Relaxed structures from a DFT study of the aqueous cleavage of the Si-N bond of Si(NH2)3-NH2 (a cluster model of silicon nitride) by water; 1 further explicit water

They can include metastable forms and fragments. Learned potentials proposed many of the starting structures.

The reactants' complex (12 H, 4 N, 2 O and 1 Si atoms, singlet), relaxed in B3LYP-D4 in a continuum of water:
19
pbc="F F F"
N -0.386 -0.174 -1.646
Si -0.897 0.337 -0.064
N -2.528 0.75 0.273
N -0.491 -1.043 0.923
N -0.023 1.781 0.212
O 2.275 -0.973 1.398
O 2.46 -0.581 -1.421
H -0.5 0.51 -2.395
H -0.733 -1.074 -1.978
H -2.945 1.584 -0.137
H -3.226 0.019 0.39
H -0.525 -1.956 0.465
H -0.972 -1.12 1.82
H 0.968 1.838 -0.012
H -0.256 2.384 0.997
H 1.28 -0.97 1.3
H 2.479 -0.158 1.88
H 1.489 -0.44 -1.556
H 2.532 -0.713 -0.451

The products' complex (12 H, 4 N, 2 O and 1 Si atoms, singlet), relaxed in B3LYP-D4 in a continuum of water:
19
pbc="F F F"
N 0.434 2.087 0.264
Si 0.55 0.766 -0.818
N 1.348 1.383 -2.205
N 1.282 -0.483 0.155
N -2.238 -1.638 0.1
O -0.146 -0.791 2.573
O -0.819 0.091 -1.43
H -1.346 -0.55 -0.847
H 0.16 1.943 1.233
H 2.218 1.9 -2.101
H 1.354 0.842 -3.067
H 2.213 -0.277 0.52
H 1.304 -1.416 -0.259
H -1.693 -2.474 0.321
H -3.101 -1.959 -0.346
H 0.357 -0.685 1.719
H 0.481 -0.522 3.26
H -2.505 -1.222 0.995
H 0.147 3.005 -0.066

An intermediate (12 H, 4 N, 2 O and 1 Si atoms, singlet), relaxed in B3LYP-D4 in a continuum of water:
19
pbc="F F F"
N 0.415 0.335 -1.492
Si 0.55 -0.053 0.224
N -1.108 -1.313 -0.135
N 1.384 -1.491 0.725
N -0.546 0.841 1.275
O 1.855 1.05 0.548
O -1.637 2.284 -0.937
H 0.08 -0.376 -2.14
H 1.225 0.793 -1.905
H -1.448 -1.769 0.716
H -0.894 -2.063 -0.799
H 2.234 -1.405 1.276
H 0.937 -2.39 0.877
H -0.086 1.459 1.942
H -1.284 0.334 1.761
H 2.655 0.88 0.032
H -1.898 -0.793 -0.525
H -1.445 1.961 -0.022
H -0.99 1.715 -1.421

An intermediate (12 H, 4 N, 2 O and 1 Si atoms, singlet), relaxed in B3LYP-D4 in a continuum of water:
19
pbc="F F F"
N -1.534 0.282 -0.082
Si 0.194 0.424 -0.411
N 1.214 0.184 1.01
N 0.86 0.386 -2.011
N 0.171 -1.687 -0.525
O -1.068 0.054 2.738
O 0.234 2.161 -0.34
H -2.042 -0.545 -0.391
H -2.084 1.107 -0.317
H 1.827 0.967 1.234
H -0.135 0.082 2.41
H 0.797 -0.422 -2.623
H 0.894 1.248 -2.548
H -0.431 -2.035 -1.276
H 1.103 -2.076 -0.696
H -1.522 0.132 1.863
H -0.169 -2.111 0.342
H 1.743 -0.679 1.115
H -0.051 2.529 0.507
